Calculated properties

DD-PBE0 on HSE06 geometries gives an iron substitutional on titanium in rutile titanium dioxide (P4_2/mnm) (charge -1, spin 5/2, about D2h symmetry, nucleus: O with 2 Ti at 1.90 to 1.92 Å and 1 Fe at 2.00 Å, 2.0 Å from the atom with the most spin, mean of 4 alike) a ¹⁷O A_iso of -10.5 MHz, an axial component of the ¹⁷O hyperfine tensor, (A∥ − A_iso)/2 of -2.17 MHz, a ¹⁷O C_Q of 1.66 MHz and a Voronoi atomic spin population ρ of 0.116 electrons.
HSE06-D3(BJ)//r²SCAN+rVV10 predicts that the reaction Mn* + 2 Cl* + 2 HBr(g) → Mn vacancy + MnBr2(g) + 2 HCl(g) at a top Mn atom (originally bonded to 5 Cl) on MnCl2 (10-14) surface (1.58 nm² cell) (remark: r2SCAN+rVV10 missed its lab check on which materials etch) has a total reaction energy per atom removed of 2.75 eV.
PBEsol on HSE06 geometries gives nitrogen on a lattice site neighboring carbon on a lattice site in α-germanium (at the measured lattice, charge -2, spin 1/2, about C1 symmetry, nucleus: Ge with 4 Ge at 2.45 to 2.48 Å, 4.32 Å from the atom with the most spin) (remark: probably depends on the cell's size; the isotropic part lacks core polarization) an isotropic ⁷³Ge hyperfine constant of -5.58 MHz and an anisotropic ⁷³Ge hyperfine coupling constant b (A∥ = a + 2b) of -1.77 MHz.
TASK predicts that missing O atom near the interface of amorphous Al2O3 with amorphous SiO2 (3.2 Å into the amorphous Al2O3 from interface 2, at a site bonded to 3 Al) (remark: one site in one model; a metastable level in HSE06; not converged with the cell's size; an unsure charge correction; a lower structure may be missing; the same calculation in HSE06 missed its lab check) has a (+2/+1) charge transition level above the a-Al2O3 VBM of 3.69 eV.
DFT-PBEsol gives a single Ni adatom at an A step (with a square microfacet) of Hf(0001) a closest Hf contact distance at the base of the step of 2.49 Å and an absolute Hirshfeld spin magnetic moment at the base of the step of 0.00 μB.
r²SCAN ΔSCF predicts that an arsenic monovacancy neighboring a silicon substitutional on aluminum in zinc-blende aluminum arsenide (charge 0, atom: As with 3 Al at 2.45 to 2.47 Å and 1 Si at 2.46 Å, 2.5 Å from the defect) (remark: such values missed their lab check; one k-point can split like atoms by about 0.3 eV) has an As 3d XPS chemical shift relative to the defect-free host of 0.01 eV, an initial-state term of ΔE_B(As 3d) (defective minus perfect crystal) of 0.12 eV and a final-state relaxation contribution to the As 3d BE shift from the perfect-lattice value of -0.11 eV.
RPBE//rev-vdW-DF2 gives the reaction Rh(cod)(Cp)* + H* → Rh(cod)* + CpH* on Rh(211) precovered with 11.2 H per nm² (1.78 nm² cell, cod: 1,5-cyclooctadiene) (remark: an adsorbate's ring lies on the surface, and has nearly left its metal; the barrier may be too high, as the path starts above the reactants' lowest state; the barrier may be too low, as DFT didn't follow the whole path; DFT didn't follow the whole path) an activation energy relative to the separately adsorbed reactants of 2.03 eV.
optB86b-vdW on r²SCAN geometries gives dissolved Hf in TaSi2 (P6222) (rich limits set by the pure elements or spontaneous vacancies, ignoring other compounds) (remark: the same calculation in r2SCAN missed its lab check; this route is in doubt) an equilibrium activation energy for diffusion by the Ta vacancy mechanism, relative to its most stable site (Ta-rich limit) of 8.49 eV and an equilibrium E_a for Ta-vacancy-assisted diffusion from the ground-state site, Si-rich of 7.13 eV.
hybrid DFT (HSE06) predicts that a silicon antisite on the nitrogen site neighboring an aluminum substitutional on silicon in β-silicon nitride (charge +1, spin 1/2, on the N site with 3 Si at a mean 1.73 Å, about C1 symmetry, nucleus: Si with 1 N at 1.92 Å, 2 Si at 2.21 Å and 1 Al at 2.49 Å, part of the defect and with the most spin) (remark: this charge is never the stable one) has a Voronoi atomic spin population ρ of 0.478 electrons, a PAW-sphere s spin population of the atom of 0.033 electrons, a p-orbital spin population in the atom's PAW sphere of 0.218 electrons and a d-orbital spin population in the atom's PAW sphere of 0.004 electrons.
ωB97M-V/C-PCM//B3LYP-D4 gives the reaction of Si(OH)F2-NHSiH3 (cluster model of silicon nitride) with HO2⁻ in water that cleaves the Si-N bond of the cluster while leaving the O-O bond of HO2⁻ intact (3 further explicit waters, etchant at 1 mol/L, associative path) (remark: this method missed its lab check) a product-complex free energy at 25 °C, referenced to the free reactants of -61.3 kJ mol⁻¹.
r²SCAN molecular dynamics predicts that one impact of a neutral 25 eV Br atom on clean Si(100)-p(2×2) with buckled dimers (incident along the normal, aimed at a point 0.1 Å from the highest Si atom, on a line that passes 0.10 Å from Si at the top and 1.82 Å from Si 1.4 Å below the top, slab at 0 K) (remark: one trajectory, not a mean) has a residual kinetic energy of the retained atoms when the run ends at 395 fs of 7.13 eV, a rise in the system's potential energy when the run ends at 395 fs of 10.36 eV and a time-integrated power lost through damping to the surrounding solid at the end of the 395 fs trajectory of 7.32 eV.
r²SCAN+rVV10 predicts that O2 adsorbed on 4H-SiC(000-1) with monolayer H termination of the top C atoms (coverage 1.02 per nm², reacted: O2H (with H from the surface, on C)) (remark: not checked against measurements; other products may be lower) has a reactive adsorption energy from the gas (negative if exothermic) of -0.27 eV.
PW6B95-D3(BJ)//ωB97X-D3(BJ) predicts that the encounter complex in the gas-phase protolytic reaction of Si(OCH3)2(OH)2 with H2O yielding Si(OCH3)(OH)3 and CH3OH (singlet) (remark: not checked against measurements) has a 298 K enthalpy referenced to the isolated reactants of -28.2 kJ mol⁻¹.
TASK on r²SCAN geometries gives ZnSe (F-43m) with Al on 1.56% of the Zn sites (3.4×10²⁰ cm⁻³) (periodic array of neutral dopants, at the undoped r2SCAN lattice, no spin-orbit coupling) (remark: not checked against measurements) a ΔE_VBM (doped minus undoped, host cores aligned) of -0.030 eV, an unfolded weight at the valence band edge E_v of 97 %, an Al-projected weight of the valence-band edge of 0.0 %, a CBM shift upon doping, with host-core alignment of -0.053 eV, a Bloch character retained by the conduction band edge of 100 % and a fraction of the conduction band edge state on aluminum of 0.9 %.
hybrid DFT (HSE06) gives a gallium substitutional on aluminum neighboring a carbon substitutional on aluminum in alpha-aluminum oxide (charge +3, spin 1, about C1 symmetry, nucleus: O with 4 Al at 1.87 to 2.07 Å, 2.44 Å from the atom with the most spin) (remark: the sign means little, as η is near 1) a ¹⁷O C_Q of 1.07 MHz and an EFG asymmetry (V_xx − V_yy)/V_zz of 0.98.
ωB97M-V with measured sublimation enthalpies gives the reaction NiCp(NO)(g) → Ni(s) + 5/2 C2H2(g) + NO(g) (remark: this method missed its lab check) a ΔH_rxn(298 K) of 4.19 eV.
DD-PBE0 on HSE06 geometries gives a beryllium substitutional on boron neighboring a beryllium substitutional on boron in c-boron nitride (charge -1, spin 1/2, about C2v symmetry, nucleus: N with 3 B at 1.53 to 1.55 Å and 1 Be at 1.68 Å, 2.6 Å from the atom with the most spin, mean of 2 alike) an isotropic part of the nitrogen-14 hyperfine tensor of 9.32 MHz, a nitrogen-14 anisotropic hyperfine parameter (A∥ − a)/2 of 6.58 MHz, a ¹⁴N NQCC of -1.13 MHz and a Voronoi atomic spin population ρ of 0.108 electrons.
r²SCAN+rVV10//rev-vdW-DF2 predicts that the reaction Ru(cyclo[CCHCHCHCH])* → Ru* + cyclo[CCHCHCHCH]* on Ru/Si-terminated CsCl-type RuSi(110) precovered with 14.4 Si per nm² (0.97 nm² cell) (remark: the same calculation in rev-vdW-DF2 missed its lab check on clean surfaces' barriers; the surface itself rearranges; the layer rearranges into a higher form than its reference, and a lower one may exist; an adsorbed state may be short-lived; only an estimate, as no saddle converged) has an activation energy from the adsorbed reactant of 2.35 eV.
r²SCAN on HSE06 geometries predicts that a sulfur substitutional on oxygen neighboring an aluminum substitutional on silicon in α-quartz silica (P3_221) (charge 0, spin 1/2, about C1 symmetry, nucleus: O with 1 Si at 1.59 Å and 1 Al at 1.69 Å, 3.01 Å from the atom with the most spin) has a ¹⁷O C_Q of -3.59 MHz and a Voronoi atomic spin population ρ of 0.022 electrons.
B2GP-PLYP-D3(BJ)//ωB97X-D3(BJ) gives the gas-phase dissociation YCp2(SiH3) → YCp2 + SiH3 (remark: not checked against measurements) a 0 K bond dissociation energy of 2.86 eV.
TASK on r²SCAN geometries predicts that GaP:Se (F-43m, N_Se = 3.9×10²⁰ cm⁻³, 1.56% of P sites) (periodic array of neutral dopants, at the undoped r2SCAN lattice, no spin-orbit coupling) (remark: the same calculation in HSE06 missed its lab check; the sampled k-points may miss some valleys) has a Drude effective mass of the pure host with as many conduction electrons on a homogeneous positive background of 0.359 m_e and a Drude plasma frequency of the pristine host with the same electron concentration and a uniform compensating background of 1.22 eV.
HSE06 on r²SCAN+rVV10 geometries predicts that polar orthorhombic (Pca21) ZrO2 with Sn on 6.25% of the cation sites ((001) film at -2% biaxial strain, one quasi-random Zr30Sn2O64 cell, lowest unconstrained path found for polarization reversal in 32 formula units) (remark: not checked against measurements; the path passes a structure below both polar states) has an activation barrier for ferroelectric switching of 31.2 meV per formula unit.
PBEsol on rescaled r²SCAN geometries predicts that an extra S atom in amorphous MoN (in one cell, at the highest saddle of the easiest endless path, with nearby atoms N 1.91, Mo 2.31, Mo 2.33, Mo 2.33, Mo 2.61, Mo 2.90 Å away, without zero-point energy) (remark: not checked against measurements; for H in metallic glasses such barriers are mostly above the measured ones; a learned potential made the glass) has a permeability activation energy E_Φ per atom referenced to ³S2(g) of 1.89 eV.
hybrid DFT (HSE06) gives a phosphorus substitutional on magnesium in ordered Mg0.125Zn0.875Se (F-43m) (an ordered alloy) (remark: the host's gap may be too narrow) a (+1/0) level relative to the valence band maximum of 1.69 eV, a (+1/0) level's depth below the conduction band minimum of 0.80 eV, a (0/-1) level relative to the valence band maximum of 2.21 eV and a (0/-1) level's depth below the conduction band minimum of 0.29 eV.